* rhombohedral RuAg in R-3m, No. 166: MACE-MPA-0 (machine-learned potential) energy of formation 0.54 eV per atom
* PdSe in F-43m: r²SCAN energy of formation -0.12 eV per atom
* rhombohedral RuCoSi₄ in R-3m, No. 166: PBE energy of formation -0.35 eV per atom
* trigonal Lu₃C₂I in P-3m1, No. 164: PBE energy of formation -0.70 eV per atom
* orthorhombic Al₂SnO₅ in Cmcm, No. 63: SevenNet-0 (machine-learned potential) energy of formation -2.47 eV per atom
* cubic Ba₄ZrSn₃O₁₂ in Im-3m, No. 229: SevenNet-0 (machine-learned potential) energy of formation -2.51 eV per atom
* orthorhombic Co₂Cr₃MnC₄ in Cmcm, No. 63: PBE energy of formation 0.30 eV per atom
* orthorhombic MnFePtPd in Pmmm, No. 47: TPSS (remark: not the ground state; doubtful: it includes the strain energy of another functional's geometry) energy of formation -0.16 eV per atom
* Ni2Ag3Al3 in P4mm: MACE-MPA-0 (machine-learned potential) energy of formation -0.08 eV per atom
* orthorhombic FeCoB₂ in Pmn2₁, No. 31: PBE (remark: doubtful: it includes the strain energy of another functional's geometry) energy of formation -0.38 eV per atom
* orthorhombic Sn₂GePb₂ in Imm2, No. 44: r2SCAN+rVV10 energy of formation 0.18 eV per atom
* rhombohedral SnPbSTe in R3m, No. 160: rev-vdW-DF2 energy of formation -0.46 eV per atom
* trigonal ordered Na₀.₅Li₀.₅MgPdH₃ in P-3m1, No. 164: r²SCAN energy of formation -0.21 eV per atom
* rhombohedral cuprous aluminate (CuAlO₂) in R3m, No. 160: SevenNet-0 (machine-learned potential) energy of formation -1.68 eV per atom
* tetragonal Sr₂TiPbO₆ in I4/m, No. 87: vdW-DF2 (remark: doubtful: it includes the strain energy of another functional's geometry) energy of formation -2.64 eV per atom
* Hf₃SnSSe₇, sheet: PBE (remark: doubtful: it includes the strain energy of another functional's geometry) energy of formation -1.11 eV per atom
* hexagonal Au₄InGe in P-6m2, No. 187: PBEsol (remark: doubtful: it includes the strain energy of another functional's geometry) energy of formation 0.00 eV per atom
* trigonal ordered In₀.₂₅Ga₀.₇₅Se in P3m1, No. 156: revTPSS (remark: doubtful: it includes the strain energy of another functional's geometry) energy of formation -0.53 eV per atom
* trigonal ordered Cd₀.₅Hg₀.₅Se₀.₅Te₀.₅ in P3m1, No. 156: MACE-MPA-0 (machine-learned potential) energy of formation -0.37 eV per atom
* trigonal In₅GaAs₆ in P31m, No. 157: PBEsol energy of formation -0.20 eV per atom
* monoclinic Ti₂NbVO₈ in C2/m, No. 12: PBE energy of formation -2.78 eV per atom
* tetragonal ordered W₀.₇₅Mo₀.₂₅O₃ in I4mm, No. 107: LDA (remark: doubtful: it includes the strain energy of another functional's geometry) energy of formation -2.46 eV per atom
* monoclinic Cd₃ZnCrO₆ in Cc, No. 9: PBE+U energy of formation -1.52 eV per atom
* triclinic ordered Sn₁.₅Si₁.₅C₂ in P1, No. 1: PBEsol energy of formation 0.57 eV per atom